DFT results

crystal, space group, system, method, result, expt.
hexagonal BN, -, at 3 GPa, GFN1-xTB (tight binding), shear modulus (VRH average) 94.99 GPa; polycrystalline Young's modulus (Hill) 238.9 GPa; C11 965.8 GPa; C12 279.8 GPa; C13 9.21 GPa, "BN (cubic, F-43m) at ambient pressure: shear modulus = 405 GPa (polycrystal, 298 K, binderless sintered, grain size 2-12 um); BN (hexagonal, P63/mmc) at ambient pressure: Young's modulus = 33.8 GPa (ceramic, 298 K, hot-pressed, perpendicular to pressing direction), C11 = 830 GPa (highly oriented pyrolytic), C12 = 130 GPa (highly oriented pyrolytic)"
Pd3Rh3SbBi5, Cm, -, MACE-MPA-0 (machine-learned potential), shear modulus (VRH average) 30.81 GPa; polycrystalline Young's modulus (Hill) 83.49 GPa; polycrystalline Poisson's ratio ν (Hill average) 0.355; longitudinal sound velocity v_l (polycrystalline) 3.480 km/s; polycrystalline transverse sound velocity 1.650 km/s; Debye temperature derived from elastic moduli 197.4 K, -
ordered GeS0.5Se0.5, C2/m, -, MACE-MPA-0 (machine-learned potential), shear modulus (VRH average) 32.42 GPa; polycrystalline Young's modulus (Hill) 83.31 GPa, -
CuFe, R-3m, -, EAM (force field), shear modulus (VRH average) 34.55 GPa; polycrystalline Young's modulus (Hill) 95.44 GPa; C11 216.2 GPa; C12 101.4 GPa; C13 81.32 GPa; C33 242.7 GPa, -